| crystal | space group | functional | Debye temperature derived from elastic moduli [K] |
|---|---|---|---|
| monoclinic Ni4ZnAl | C2/m | GGA-PBEsol | 431.9 |
| TiSnSi2O8 | Pmmm | MACE-MPA-0 (machine-learned potential) | 769.7 |
| SnGeSi5C | I-4 | PET-MAD-S 1.6 (machine-learned potential) | 508.6 |
| Ir3Zn | I4/mmm | GGA-PBEsol | 373.0 |
| CdHg2ZnS4 | I-42m | GGA-PBEsol | 208.2 |
| orthorhombic MgCd2STe2 | Immm | GGA-PBEsol | 245.0 |
| monoclinic Ca2YAgSe4 | P2/m | GGA-PBEsol | 271.9 |
| monoclinic Cs2Ga2P2O | C2/m | r²SCAN | 253.5 |
| tetragonal NaAgGaBO4 | I-4 | GGA-PBEsol | 451.3 |
| CaNi2In2 | P-1 | GGA-PBEsol | 250.3 |
| monoclinic UVMoO6 | Cm | PET-OMat-S (machine-learned potential) | 349.2 |
| MoRu2Al | P4/mmm | GGA-PBEsol | 504.6 |